First-principles data

Formula  Symmetry  System  Functional  Remark  Result
C18H8B2N4O4  P-1  at 1 GPa  rVV10  -  calculated minimum direct band gap 0.758 eV
VRuCoNi  Pmmm, orthorhombic  -  RPA@PBEsol  doubtful: it includes the strain energy of another functional's geometry  formation energy per atom -0.13 eV atom⁻¹